Within perturbation theory (r²SCAN), Zn3In2Se6 (#146) is found to have an ε∞ (AMSET input) of 6.6.
KCaBiCl6 (P21) (temperature: 900, bands: hse06, carriers: electrons, doping: 19) was studied in perturbation theory (r²SCAN), where its ε∞ (AMSET input) equals 3.0.
alpha-BiB3O6 (C2) was studied in perturbation theory (r²SCAN), where its ε∞ (AMSET input) equals 3.3.
Within perturbation theory (r²SCAN), strontianite (SrCO3) is found to have an ε∞ (AMSET input) of 2.6.
AgCd2AlS4 (Pmn21) (temperature: 600, bands: hse06, carriers: electrons, doping: 19) was studied in perturbation theory (r²SCAN), where its ε∞ (AMSET input) equals 5.3.
SrGa2N2 (#166) was studied in perturbation theory (r²SCAN), where its ε∞ (AMSET input) equals 7.6.
Within perturbation theory (r²SCAN), Ga4GeSb2Se (I-4) (temperature: 600, bands: hse06, carriers: electrons, doping: 19) is found to have an ε∞ (AMSET input) of 14.3.
wurtzite-stannite Cu2MgSiS4 was studied in perturbation theory (r²SCAN), where its ε∞ (AMSET input) equals 6.0.